compound & space group & system & method & remark & result & measured \\
\hline
Nb$_{4}$B$_{2}$SnSb & #187 & - & HISS & - & DOS near E$_{F}$ (about ±0.2 eV) 0.231 states/eV per atom & - \\
Ir$_{4}$RhAl$_{5}$ & #83 & - & SG4 & - & DOS near E$_{F}$ (about ±0.2 eV) 0.282 states/eV per atom & - \\
Y$_{2}$InS & #166 & - & DFT-r2SCAN & - & DOS near E$_{F}$ (about ±0.2 eV) 0.453 states/eV per atom; Drude plasma energy ħω_p averaged over directions 3.733 eV; free-carrier plasma energy in the ab plane 3.956 eV; Drude plasma energy ħω_p along the c axis 3.241 eV; ρ × λ (directional average) 19.97 10⁻¹⁶ Ω m²; ρλ figure of merit for basal-plane transport 18.45 10⁻¹⁶ Ω m² & - \\
HfPt$_{2}$Ga & #194 & on the lattice of TiPt2Ga & r2SCAN+SOC & - & DOS near E$_{F}$ (about ±0.2 eV) 0.368 states/eV per atom & - \\
NiAs-type scandium monotelluride & - & - & DFT-HSE06 & - & DOS near E$_{F}$ (about ±0.2 eV) 0.514 states/eV per atom & - \\
Si$_{2}$CGe & #31 & +2.4% uniaxial strain along [010] & GFN1-xTB (tight binding) & - & DOS near E$_{F}$ (about ±0.2 eV) 0.105 states/eV per atom; strain energy 5.693 meV per atom; stress along the uniaxial loading direction (positive for tension) 4.394 GPa & - \\
Ga2NSb & Pmc21 & at 4 GPa & SOGGA & - & DOS near E$_{F}$ (about ±0.2 eV) 0.232 states/eV per atom & - \\
Sr2FeO3 & Immm & - & optB86b-vdW & - & DOS near E$_{F}$ (about ±0.2 eV) 0.462 states/eV per atom; degree of spin polarisation around E$_{F}$ -78.39 %; largest on-site spin moment 2.381 μ_B & Sr2FeO3 (phase not stated): ordered moment = 3.1 μB (for Fe) \\
YCu$_{2}$In & #225 & on the lattice of HfCu2In & DFT-PBEsol & - & DOS near E$_{F}$ (about ±0.2 eV) 0.302 states/eV per atom; avg. Fermi velocity v$_{F}$ 6.931 10⁵ m/s; Drude plasma energy ħω_p averaged over directions 5.037 eV; ρ × λ (directional average) 14.06 10⁻¹⁶ Ω m² & - \\
Mg$_{6}$Au$_{2}$Pd & #164 & - & DFT-PBEsol & - & DOS near E$_{F}$ (about ±0.2 eV) 0.301 states/eV per atom; Hill shear modulus 20.45 GPa; polycrystalline Young's modulus (Hill) 55.67 GPa; C$_{11}$ 122.8 GPa; C$_{12}$ 62.52 GPa; C$_{13}$ 23.41 GPa & - \\
dititanium carbide & #136 & - & MS-B86bl & - & DOS near E$_{F}$ (about ±0.2 eV) 0.631 states/eV per atom & - \\
In$_{5}$PAs$_{2}$Sb$_{2}$ & #12 & +4.5% shear strain between [001] and [010] & DFT-r2SCAN & - & DOS near E$_{F}$ (about ±0.2 eV) 0.463 states/eV per atom; strain energy 4.494 meV per atom; shear component of the stress tensor 1.336 GPa & - \\
Co$_{5}$Al$_{2}$ & #166 & - & DFT-HSE06 & - & DOS near E$_{F}$ (about ±0.2 eV) 0.325 states/eV per atom; degree of spin polarisation around E$_{F}$ -26.54 %; largest on-site spin moment 2.267 μ_B & - \\
hexagonal Pd2Ge & P-62m & -3% biaxial strain in the (0001) plane & DFT-r2SCAN & - & DOS near E$_{F}$ (about ±0.2 eV) 0.222 states/eV per atom; strain energy 12.34 meV per atom; avg. in-plane stress (+ = tension) -4.285 GPa & - \\
NbCu$_{3}$ & #221 & - & rVV10 & - & DOS near E$_{F}$ (about ±0.2 eV) 1.778 states/eV per atom; avg. Fermi velocity v$_{F}$ 1.975 10⁵ m/s & - \\
Hf2Mn3Ir & R-3m & - & WC & not the ground state & DOS near E$_{F}$ (about ±0.2 eV) 0.930 states/eV per atom; degree of spin polarisation around E$_{F}$ 26.99 %; largest on-site spin moment 2.011 μ_B & - \\
antiperovskite SnY$_{3}$C & - & - & HISS & - & DOS near E$_{F}$ (about ±0.2 eV) 0.417 states/eV per atom & - \\
ZrPtGeSi & #31 & - & DFT-HSE06 & - & DOS near E$_{F}$ (about ±0.2 eV) 0.220 states/eV per atom & - \\
platinum digermanide & #225 & - & DFT-r2SCAN & - & DOS near E$_{F}$ (about ±0.2 eV) 0.395 states/eV per atom; avg. Fermi velocity v$_{F}$ 7.694 10⁵ m/s; Drude plasma energy ħω_p averaged over directions 6.243 eV; ρ × λ (directional average) 11.53 10⁻¹⁶ Ω m² & - \\
PdFe$_{8}$ & #139 & - & PBEsol+SOC & - & DOS near E$_{F}$ (about ±0.2 eV) 0.725 states/eV per atom; largest on-site spin moment 2.646 μ_B; largest absolute orbital contribution to an atom's magnetic moment 0.054 μ_B & - \\
β-molybdenum monoboride & #63 & -0.8% biaxial strain in the (001) plane & DFT-r2SCAN & - & DOS near E$_{F}$ (about ±0.2 eV) 0.410 states/eV per atom; avg. Fermi velocity v$_{F}$ 6.250 10⁵ m/s; strain energy 2.604 meV per atom; avg. in-plane stress (+ = tension) -5.119 GPa & - \\
Al$_{4}$NAs$_{2}$Bi & #82 & - & MS-PBEl & - & DOS near E$_{F}$ (about ±0.2 eV) 0.084 states/eV per atom & - \\
CuGeBi & #156 & - & DFT (LDA) & - & DOS near E$_{F}$ (about ±0.2 eV) 0.366 states/eV per atom; avg. Fermi velocity v$_{F}$ 9.458 10⁵ m/s & - \\
Ga$_{5}$Si & #189 & on the lattice of Al5Si & AM05 & - & DOS near E$_{F}$ (about ±0.2 eV) 0.393 states/eV per atom & - \\
Ti$_{4}$Ru & #87 & - & DFT-HSE06 & - & DOS near E$_{F}$ (about ±0.2 eV) 0.938 states/eV per atom & - \\
MgSc2Ru & P4/mmm & - & DFT-r2SCAN & - & DOS near E$_{F}$ (about ±0.2 eV) 0.463 states/eV per atom; avg. Fermi velocity v$_{F}$ 3.934 10⁵ m/s & - \\
aluminum & #63 & - & DFT-r2SCAN & - & DOS near E$_{F}$ (about ±0.2 eV) 0.369 states/eV per atom; avg. Fermi velocity v$_{F}$ 13.28 10⁵ m/s & - \\
Ca$_{2}$Co$_{3}$Zn & #166 & - & WC & - & DOS near E$_{F}$ (about ±0.2 eV) 0.725 states/eV per atom; degree of spin polarisation around E$_{F}$ -42.03 %; largest on-site spin moment 1.347 μ_B & - \\
LaIrCu & #74 & - & r2SCAN+rVV10 & - & DOS near E$_{F}$ (about ±0.2 eV) 0.460 states/eV per atom & - \\
TaMoB$_{2}$ & #38 & - & DFT (LDA) & - & DOS near E$_{F}$ (about ±0.2 eV) 0.369 states/eV per atom; avg. Fermi velocity v$_{F}$ 5.704 10⁵ m/s & - \\
PtCd$_{2}$ & #225 & - & SOGGA & - & DOS near E$_{F}$ (about ±0.2 eV) 0.314 states/eV per atom; avg. Fermi velocity v$_{F}$ 10.35 10⁵ m/s & - \\
A15 Ta$_{3}$Au & - & +0.5% uniaxial strain along [001] & DFT-HSE06 & - & DOS near E$_{F}$ (about ±0.2 eV) 1.087 states/eV per atom; strain energy 0.478 meV per atom; stress along the uniaxial loading direction (positive for tension) 1.824 GPa & - \\